Pb substituting for Al (site 6 of 6) in Ga2Al6N7P (P3m1) (1 in 18) was studied in HSE06 (remark: doubtful: it includes the strain energy of another functional's geometry), where its substitution energy equals 5.49 eV.
As incorporated on the Te sublattice (As_Te) (site 2 of 2) in ordered MoS0.5SeTe0.5 (#8) (1 in every 4 substituted) was studied in r2SCAN+rVV10+SOC (remark: doubtful: it includes the strain energy of another functional's geometry), where its substitution energy equals 0.72 eV.
Within HSE06, Se incorporated on the As sublattice (Se_As) (site 4 of 7) in ordered InP0.125As0.875 (#8) (1 in every 21 substituted) (remark: doubtful: it includes the strain energy of another functional's geometry) is found to have a substitution energy of 0.26 eV.
Within HSE06, Ge substituting for Al in ScTiCu4GaAl (P4/mmm) (1 in 4) is found to have a substitution energy of 0.52 eV.
Lu incorporated on the Y sublattice (Lu_Y) (14-fold site) in In2PdY6 (#189) (1 in every 18 substituted) was studied in LDA (remark: doubtful: it includes the strain energy of another functional's geometry), where its substitution energy equals 0.03 eV.
Within PET-OMat-S (machine-learned potential), Zn incorporated on the In sublattice (Zn_In) (4-fold site) in ordered BaMg2In1.5Ga0.5 (#21) (1 in every 9 substituted) is found to have a substitution energy of 0.38 eV.
Ga incorporated on the Cd sublattice (Ga_Cd) (site 5 of 6) in Cd6Se5Te (#6) (1 in every 12 substituted) was studied in r2SCAN, where its substitution energy equals 1.06 eV.
Within OFR2, C incorporated on the N sublattice (C_N) in AlN2Zr3 (#194) (1 in every 12 substituted) (remark: doubtful: it includes the strain energy of another functional's geometry) is found to have a substitution energy of 1.78 eV.
Within r2SCAN, Y incorporated on the Ca sublattice (Y_Ca) (6-fold site) in Ca3Cu2 (#127) (1 in every 18 substituted) is found to have a substitution energy of -0.15 eV.
Within r2SCAN, vanadium incorporated on the Hg sublattice (site 5 of 7) in Hg7Se2Te5 (#1) (1 in every 14 substituted) is found to have a substitution energy of -0.43 eV.
Within AM05, Zn substituting for Ni (4-fold site) in Sr2PtNi3Ge4 (C222) (1 in 9) (remark: doubtful: it includes the strain energy of another functional's geometry) is found to have a substitution energy of 0.20 eV.
Within HSE06, Sn incorporated on the Pt sublattice (Sn_Pt) in Bi2Pt3Se2 (#199) (1 in every 12 substituted) (remark: doubtful: it includes the strain energy of another functional's geometry) is found to have a substitution energy of 1.81 eV.
Within HSE06, Sb incorporated on the Ge sublattice (Sb_Ge) in GeLa3S2 (#164) (1 in every 4 substituted) is found to have a substitution energy of -0.93 eV.
Se at a substitutional site (Se_I) (site 3 of 4) in I (#5) (1 in every 24 substituted) was studied in r2SCAN+D3(BJ), where its substitution energy equals 0.98 eV.
Sn substituting for Pt in Pt3Al (Pm-3m) (1 in 24) was studied in HSE06 (remark: doubtful: it includes the strain energy of another functional's geometry), where its substitution energy equals -0.66 eV.
Within HSE06, Hf substituting for Ca (site 2 of 2) in CaPd3Si2 (Imm2) (1 in 6) is found to have a substitution energy of 1.74 eV.
W incorporated on the Sc sublattice (W_Sc) in Ge6Ir7Sc4 (#229) (1 in every 8 substituted) was studied in rev-vdW-DF2 (remark: doubtful: it includes the strain energy of another functional's geometry), where its substitution energy equals 4.12 eV.
Ga incorporated on the Zn sublattice (Ga_Zn) in kesterite Cu2GeS4Zn (#82) (1 in every 4 substituted) was studied in r2SCAN, where its substitution energy equals 1.34 eV.
Within LDA, P incorporated on the Te sublattice (P_Te) in In3SbTe2 (#164) (1 in every 8 substituted) (remark: doubtful: it includes the strain energy of another functional's geometry) is found to have a substitution energy of 0.84 eV.
Ni substituting for Ge in Ti5Ge3 (P63/mcm) (1 in 12) was studied in AM05 (remark: doubtful: it includes the strain energy of another functional's geometry), where its substitution energy equals 1.61 eV.
La incorporated on the Ca sublattice (La_Ca) (next to 4 Ca and 12 Pd) in ordered Ba0.25Ca0.75Pd2 (#156) (1 in every 9 substituted) was studied in HSE06 (remark: doubtful: it includes the strain energy of another functional's geometry), where its substitution energy equals -0.56 eV.
Within r2SCAN+D3(BJ), P incorporated on the O sublattice (P_O) (site 6 of 6) in ordered SrHf0.75Zr0.25O3 (#2) (1 in every 24 substituted) (remark: doubtful: it includes the strain energy of another functional's geometry) is found to have a substitution energy of 8.03 eV.
Within PBEsol, N incorporated on the O sublattice (N_O) in AlB2LuO6 (#148) (1 in every 24 substituted) is found to have a substitution energy of 5.15 eV.
Pb incorporated on the Sb sublattice (Pb_Sb) in AsS3Sb (#62) (1 in every 8 substituted) was studied in PET-MAD-S 1.6 (machine-learned potential) (remark: doubtful: it includes the strain energy of another functional's geometry), where its substitution energy equals -0.56 eV.
Within PBEsol, Te incorporated on the Br sublattice (Te_Br) in Br2INa (#194) (1 in every 16 substituted) is found to have a substitution energy of 1.87 eV.
Within PET-OMat-S (machine-learned potential), Sn substituting for P (site 2 of 2) in Al7P4As3 (C2) (1 in 8) is found to have a substitution energy of 2.75 eV.
Within PBEsol, Cd incorporated on the Tl sublattice (Cd_Tl) (site 1 of 2) in I6LaRbTl2 (#146) (1 in every 6 substituted) is found to have a substitution energy of 1.26 eV.
Pb incorporated on the As sublattice (Pb_As) in a sheet of AsP3 (1 in every 12 substituted) was studied in HSE06 (remark: doubtful), where its substitution energy equals 1.34 eV.
Pd substituting for Zn in ilmenite-type ZnGeO3 (R-3) (1 in 8) was studied in PBEsol, where its substitution energy equals 3.63 eV.
Within r2SCAN+rVV10, Ga incorporated on the Al sublattice (Ga_Al) in AlCo2Ge (#225) (1 in every 8 substituted) is found to have a substitution energy of 0.78 eV.
Within r2SCAN, Ge incorporated on the P sublattice (Ge_P) in CrVO4-type AlO4P (1 in every 8 substituted) is found to have a substitution energy of 5.13 eV.
Ag substituting for Pd (next to 3 Ga, 4 Pd, 3 Sc and 1 Zr) in ScZrPd4Ga2 (P-6m2) (1 in 16) was studied in mBEEF (remark: doubtful: it includes the strain energy of another functional's geometry), where its substitution energy equals 1.27 eV.